Simulation summary

compound & method & downward DMC correction to the cohesive energy [eV/atom] \\
\hline
cubic dicalcium silicide & derived from diffusion Monte Carlo on cohesion (with LDA's fixed nodes, against r²SCAN+rVV10) & 0.40 \\